Calculated properties

## CoAsS (P2₁3, No. 198)
DFT-HSE06 results
calculated band gap: 1.76 eV
lab value: CoAsS (cobaltite, Pca21): band gap 0.6 eV (298 K)

## Ba₂SnTe₃ (C2/c, No. 15)
AMSET without the carriers' screening of phonons (r2SCAN's bands fitted to HSE06's, with spin-orbit coupling) results
share of polar phonons in the pure crystal's scattering of electrons at 600 K: 94 %
ratio of the best axis's peak power factor with electrons at 600 K by AMSET to the worst axis's at that doping: 7.9
peak power factor with electrons at 600 K by AMSET along the best axis: 24.8 μW/(cm K²)
conductivity with 10¹⁹ electrons per cm³ at 600 K by AMSET: 21 S/cm
mobility with 10¹⁹ electrons per cm³ at 600 K by AMSET: 13 cm²/(V s)

## Zr₄BN₃ (Pm3̄m, No. 221)
DFT-r2SCAN results
magnetic moment: 0.00 μB per atom

## Ta₃GeC₂ (P6₃/mmc, No. 194)
DFT-r2SCAN results
density: 13.54 g/cm³
energy above competing phases: 43 meV/atom
cohesive energy: 7.72 eV/atom
states at Fermi level: 0.36 per eV per atom

## Zr₂TaC₃ (I4/mmm, No. 139)
linear response in r2SCAN results
electron-phonon coupling λ: 0.52

## PbZrO4 (P2/c)
r2SCAN+rVV10 results
shear modulus: 59 GPa
Young's modulus: 156 GPa

## CuIn₃Se₅ (P1, No. 1)
HSE06+D3 results
volume: 25.8 Å³ per atom

## PrLuO₃ perovskite
DFT-r2SCAN results
bulk modulus: 158 GPa